DFT results

WTiSiC3 (11-20) (P3m1), 6.3 Å thin film / GGA-PBEsol / calculated band gap 0.00 eV
Ca2ZrO4 (010) (Pbam), 9.8 Å thin film / HSEsol / calculated band gap 4.83 eV